{"formula": "Ag6Cu3Al2In", "sg": "C2/m", "xc": "r2SCAN", "electronic DOS in a window of about ±0.4 eV centered on the Fermi energy [states/eV per atom]": 0.291, "ΔE_mix vs. P4/mmm Ag2CuAl and P4/mmm Ag2CuIn [meV per atom]": 7.268}
{"formula": "Ti4CuNi7Al4", "sg": "P-43m", "xc": "r2SCAN", "crystal density [g/cm3]": 6.370, "average nearest-neighbour interatomic distance [Å]": 2.529, "cell parameter a [Å]": 5.865, "average distance from Cu to its 8 nearest neighbors [Å]": 2.555, "average distance from Ni to its 8 nearest neighbors [Å]": 2.537}
{"formula": "CaAgCuSi2", "sg": "I-4m2", "case": "(100) surface, 8.2 Å film", "xc": "AM05", "electronic DOS in a window of about ±0.2 eV centered on the Fermi energy [states/eV per atom]": 0.336}
{"formula": "Ni5Si", "case": "(010) thin film, thickness ≈ 11 Å, Pt substituted for the outermost Ni", "xc": "LDA", "electronic DOS in a window of about ±0.2 eV centered on the Fermi energy [states/eV per atom]": 1.227, "maximum atom-resolved spin moment [Bohr magnetons]": 0.003}
{"formula": "Pb2Ti4O9F2", "sg": "C2/m", "xc": "r2SCAN", "V/N [Å^3/atom]": 12.5}
{"formula": "Cs4RuO4", "sg": "C2/m", "case": "(010) face, 9.9 Å thick film", "xc": "HSE06", "calculated band gap [eV]": 1.55}
{"formula": "La2Sc", "sg": "R32", "case": "calcium atom occupying a lanthanum lattice site (CaLa) (next to 6 La and 6 Sc), 1 of 16 replaced", "xc": "SevenNet-l3i5 (machine-learned potential)", "substitutional energy [eV]": 0.35}
{"formula": "La2MnRh4Ge3", "sg": "P-4m2", "case": "neutral Rh vacancy (site 3 of 3), 30-atom cell, from the pure elements", "xc": "PBEsol", "remark": "not the ground state", "E_f [eV]": 1.52}
{"formula": "In2Ga4P5As", "sg": "P3m1", "case": "lead atom occupying a gallium lattice site (PbGa) (site 2 of 4), 1 of 16 replaced", "xc": "optB88-vdW", "remark": "doubtful: it includes the strain energy of another functional's geometry", "substitutional energy [eV]": 1.77}
{"formula": "Cu4ZrS4", "sg": "I-42m", "xc": "PBEsol", "remark": "without LO-TO splitting", "highest phonon wavenumber at q = 0 (without LO–TO splitting) [1/cm]": 434}
{"formula": "HfTiSe4", "sg": "Imma", "case": "(110) surface, 7.7 Å film", "xc": "HSE06", "calculated Eg^dir [eV]": 0.826}
{"formula": "CsNaMgO2", "sg": "C2/c", "xc": "r2SCAN", "average electron effective mass [m₀]": 0.35}
{"formula": "In6AsSb5", "sg": "P4mm", "case": "neutral antimony monovacancy (VSb) (site 1 of 5), 24-atom supercell, elemental reference states", "xc": "r2SCAN", "remark": "doubtful: it includes the strain energy of another functional's geometry", "E_f [eV]": 0.42}
{"formula": "cubic perovskite strontium titanium oxide", "case": "gadolinium atom occupying a strontium lattice site (GdSr), 1 of 8 replaced", "xc": "HSE06", "remark": "doubtful: differences from other cells or methods may come from unequal k-meshes, smearings or other settings", "M_tot per cell [Bohr magnetons]": 6}
{"formula": "TaNb2W4Mo", "sg": "Pmmm", "case": "neutral tungsten on the niobium site (WNb), 32-atom supercell, elemental reference states", "xc": "HSE06", "remark": "doubtful: it includes the strain energy of another functional's geometry", "E_f [eV]": -0.02}
{"formula": "PtNb2S4Se2", "sg": "C2/m", "case": "two-dimensional structure, 1 layer thick", "xc": "r2SCAN+D3(BJ)", "average nearest-neighbour interatomic distance [Å]": 2.425, "vertical height h between the lowest and highest atoms [Å]": 3.534, "cell parameter a [Å]": 3.318, "lattice parameter b [Å]": 18.36}
{"formula": "C3N", "sg": "Cmmm", "case": "neutral carbon on the nitrogen site (CN), supercell of 32 atoms", "xc": "sX-LDA", "remark": "doubtful", "M_tot per cell [Bohr magnetons]": 0.000}
{"formula": "Nb2IrPd", "sg": "P4/mmm", "case": "(110) face, 4.0 Å thick film", "xc": "r2SCAN", "remark": "doubtful", "electronic DOS in a window of about ±0.2 eV centered on the Fermi energy [states/eV per atom]": 1.164}
{"formula": "stannite Cu2HgSnSe4", "sg": "I-42m", "case": "Pd substituting for Sn, 1 in 5", "xc": "PBEsol", "substitutional energy [eV]": 1.23}
{"formula": "LaAg4Sn", "sg": "F-43m", "case": "neutral tin on the silver site (SnAg), 24-atom supercell, elemental reference states", "xc": "OFR2", "remark": "doubtful: it includes the strain energy of another functional's geometry", "E_f [eV]": 0.16}
{"formula": "Pt2Al", "sg": "Pnma", "case": "(100) face, 8.1 Å thick film", "xc": "r2SCAN", "electronic DOS in a window of about ±0.2 eV centered on the Fermi energy [states/eV per atom]": 0.413}
{"formula": "Ca3N2", "sg": "R-3c", "case": "(10-10) surface, 5.3 Å film", "xc": "LDA", "WF [eV]": 1.85}
{"formula": "ordered In2.5Ga0.5N2As", "sg": "Cm", "case": "neutral lithium in an interstitial position (Li_{i}), supercell of 24 atoms", "xc": "HSE06", "electronic DOS in a window of about ±0.4 eV centered on the Fermi energy [states/eV per atom]": 0.081}
{"formula": "MgTe", "case": "(010) film, about 14 Å thick", "xc": "HSE06", "valence band maximum below the vacuum level [eV]": 6.33}
{"formula": "LiFe3C", "sg": "Pm-3m", "xc": "vdW-DF-C09", "electronic DOS in a window of about ±0.4 eV centered on the Fermi energy [states/eV per atom]": 0.843, "spin polarization near EF [%]": -60.31, "maximum atom-resolved spin moment [Bohr magnetons]": 1.696}
{"formula": "PdNiSn4", "sg": "P2_1/c", "case": "(010) face, 3.5 Å thick film", "xc": "r2SCAN", "WF [eV]": 4.34}
{"formula": "RhCu4Al5", "sg": "P4/m", "case": "(101) face, 10.9 Å thick film", "xc": "vdW-DF", "WF [eV]": 4.26}
{"formula": "RbH2OF", "sg": "Pnma", "case": "(010) face, 6.2 Å thick film", "xc": "r2SCAN", "remark": "doubtful: it includes the strain energy of another functional's geometry", "surface formation energy [J m⁻²]": 0.29}
{"formula": "Al4AsSb3", "sg": "P3m1", "case": "(11-20) surface, 8.5 Å film", "xc": "HSE06", "electron affinity [eV]": 3.63}
{"formula": "W5MoAlNi", "sg": "Pmm2", "xc": "PBEsol", "K0 [GPa]": 279}
{"formula": "SrRu2O6", "sg": "P-31m", "case": "(11-20) face, 10.5 Å thick film", "xc": "r2SCAN", "valence band maximum below the vacuum level [eV]": 5.16}
{"formula": "Sc2Mn3Zn3Cd", "sg": "Cm", "xc": "PBEsol", "V/N [Å^3/atom]": 14.7}